Computed values

rev-vdW-DF2 gives SiH2OC(CH3)(CHC(CH3)(O))(ads) → SiHOC(CH3)(CHC(CH3)(O))(ads) + H(ads) on Ru(0001) (remark: not checked against measurements) a reaction energy for separately adsorbed reactants and products of -0.09 eV.
optB88-vdW//rev-vdW-DF2 predicts that the dissociation of adsorbed N2H4 into adsorbed NH2NH and H on O-precovered Mo(110) (8.0 O atoms per nm²) (simulation cell of 1.12 nm² in the surface plane) (remark: not checked against measurements) has a reaction energy for separately adsorbed reactants and products of -0.66 eV.